Calculated properties

Formula; Symmetry; Case; Theory; Remark; Result
zinc-blende GeSi; F-43m; Fe dopant on a Si site, an ordered alloy, charge -1, spin 5/2, about Td symmetry, nucleus: Fe with 4 Ge at 2.43 Å, part of the defect and with the most spin; HSE06 hybrid DFT; the ground state is unsure; "spin-up minus spin-down electron count in the atom's Voronoi cell 3.894 electrons; atomic s spin population ρs (PAW sphere) 0.030 electrons; atomic p spin population ρp (PAW sphere) 0.123 electrons; atomic d spin population ρd (PAW sphere) 3.436 electrons"
reaction Rh(EtCp)(chd)* → Rh(EtCp)* + chd* on Rh(100); -; chd: 1,3-cyclohexadiene; harmonic transition-state theory on RPBE//rev-vdW-DF2; "the path may rise further; only an estimate, as no saddle converged; the reactant is unbound in this method, so this means little"; "log10 of the forward rate constant in s⁻¹ at 200 °C 9.7; log10 of the forward rate constant in s⁻¹ at 300 °C 10.2; log10 of the forward rate constant in s⁻¹ at 400 °C 10.5"